crystal, case, functional, remark, "Hf 4f7/2 core ionization energy (relative to the vacuum level of the surface with no adsorbate, calibrated using one experimental peak) [eV]"
"hydroxyl-covered m-HfO₂(1̄11) with terminal OH at 2.3/nm², bridging OH at 2.3/nm² and H₂O at 2.3/nm²", "surface Hf atom (bonded to 6 O, and to Cl of the adsorbate; 2.0 Å below the adsorbate-free surface's top heavy atom) beside intact adsorbed SiMe3Cl, adsorbate coverage of 0.76 per nm²", PBEsol ΔSCF on r2SCAN+rVV10 geometries, "its lab check passed, but had no case like this; its calibration, in a metal, may not carry over; less sure for a transition metal in a compound", 20.80